Simulation summary

crystal & symmetry & system & method & remark & result & experimental value \\
\hline
Ta$_2$W$_3$Ga & Cmmm, No. 65 & - & PET-OMAD-S (machine-learned potential) & - & minimum optical phonon frequency ω$_{min}$ at the Γ point (imaginary modes negative) 50.32 cm^-1 & - \\
C$_8$H$_8$Br$_4$ & P2$_1$/c, No. 14 & pressurized to 1.5 GPa & rVV10 & - & minimum optical phonon frequency ω$_{min}$ at the Γ point (imaginary modes negative) 35.38 cm^-1 & - \\
V$_4$InC$_2$As & P$\bar{6}$m2, No. 187 & - & DFT-HSE06 & - & minimum optical phonon frequency ω$_{min}$ at the Γ point (imaginary modes negative) 81.20 cm^-1 & - \\
Ni$_2$CoSn & F$\bar{4}$3m, No. 216 & - & PET-OMat-S (machine-learned potential) & - & minimum optical phonon frequency ω$_{min}$ at the Γ point (imaginary modes negative) 157.1 cm^-1 & - \\
La$_2$FeIr$_4$Si$_3$ & P$\bar{4}$m2, No. 115 & - & DFT-r2SCAN & not the ground state & minimum optical phonon frequency ω$_{min}$ at the Γ point (imaginary modes negative) 73.02 cm^-1 & - \\
Au3Ge & Pm-3m & - & DFT-PBEsol & - & minimum optical phonon frequency ω$_{min}$ at the Γ point (imaginary modes negative) 49.07 cm^-1 & - \\
Cu$_8$GaGe$_2$ & Immm, No. 71 & - & PET-OMat-S (machine-learned potential) & - & minimum optical phonon frequency ω$_{min}$ at the Γ point (imaginary modes negative) 59.56 cm^-1 & - \\
TmCd$_3$ & Pm$\bar{3}$m, No. 221 & - & PBEsol+U & - & minimum optical phonon frequency ω$_{min}$ at the Γ point (imaginary modes negative) 63.69 cm^-1 & - \\
Fe$_6$Al$_2$O & Fm$\bar{3}$m, No. 225 & - & DFT-PBEsol & - & minimum optical phonon frequency ω$_{min}$ at the Γ point (imaginary modes negative) 137.4 cm^-1 & - \\
Cr$_3$Ni$_2$ & P4/mmm, No. 123 & - & MEAM (force field) & - & minimum optical phonon frequency ω$_{min}$ at the Γ point (imaginary modes negative) 97.02 cm^-1 & - \\
Fe$_7$InN$_2$ & Fm$\bar{3}$m, No. 225 & - & PET-OMat-S (machine-learned potential) & - & minimum optical phonon frequency ω$_{min}$ at the Γ point (imaginary modes negative) 98.41 cm^-1 & - \\
CoPSiO & Pmc2$_1$, No. 26 & - & PET-OMat-S (machine-learned potential) & - & minimum optical phonon frequency ω$_{min}$ at the Γ point (imaginary modes negative) 62.19 cm^-1 & - \\
CoNi5Ti & I4mm & - & EAM (force field) & - & minimum optical phonon frequency ω$_{min}$ at the Γ point (imaginary modes negative) 87.70 cm^-1 & - \\
Mn2CoNi9 & P4/mmm & - & MEAM (force field) & - & minimum optical phonon frequency ω$_{min}$ at the Γ point (imaginary modes negative) 102.6 cm^-1 & - \\
Na$_2$RuBr$_6$ & R$\bar{3}$, No. 148 & - & rev-vdW-DF2 & - & minimum optical phonon frequency ω$_{min}$ at the Γ point (imaginary modes negative) 35.25 cm^-1 & - \\
CaSO4 & I41/a & - & DFT-PBEsol & - & minimum optical phonon frequency ω$_{min}$ at the Γ point (imaginary modes negative) 143.6 cm^-1; orientationally averaged electronic relative permittivity ε$_r$,∞ 3.008; directionally averaged long-wavelength refractive index 1.734; extraordinary minus ordinary refractive index -0.016 & CaSO4 (anhydrite, Cmcm): electronic permittivity = 2.5 (polycrystal, optical frequencies), refractive index = 1.57, size of the birefringence = 0.044 (at 589 nm, gamma minus alpha) \\
InYAl & P$\bar{6}$2m, No. 189 & - & PET-MAD-S 1.6 (machine-learned potential) & - & minimum optical phonon frequency ω$_{min}$ at the Γ point (imaginary modes negative) 91.03 cm^-1 & - \\
Zr$_3$GeO & Cmcm, No. 63 & - & SevenNet-l3i5 (machine-learned potential) & - & minimum optical phonon frequency ω$_{min}$ at the Γ point (imaginary modes negative) 91.27 cm^-1 & - \\
Ba$_3$Ag$_3$Cd$_2$GaGe$_6$ & F222, No. 22 & - & PET-OMat-S (machine-learned potential) & - & minimum optical phonon frequency ω$_{min}$ at the Γ point (imaginary modes negative) 28.38 cm^-1 & - \\
TaRh$_2$Co & Ama2, No. 40 & - & DFT-r2SCAN & - & minimum optical phonon frequency ω$_{min}$ at the Γ point (imaginary modes negative) 94.59 cm^-1 & - \\
HfZrAsP & P-6m2 & - & DFT-PBEsol & - & minimum optical phonon frequency ω$_{min}$ at the Γ point (imaginary modes negative) 90.26 cm^-1 & - \\
In$_3$Al$_3$P$_4$As$_2$ & P3m1, No. 156 & - & PET-OMat-S (machine-learned potential) & - & minimum optical phonon frequency ω$_{min}$ at the Γ point (imaginary modes negative) 34.77 cm^-1 & - \\
Mo$_2$VSi$_2$ & P4/mbm, No. 127 & - & PET-OMAD-S (machine-learned potential) & - & minimum optical phonon frequency ω$_{min}$ at the Γ point (imaginary modes negative) -93.85 cm^-1 & - \\
Hg$_3$Cd$_3$SSe$_5$ & P3m1, No. 156 & - & PET-OMat-S (machine-learned potential) & - & minimum optical phonon frequency ω$_{min}$ at the Γ point (imaginary modes negative) 19.02 cm^-1 & - \\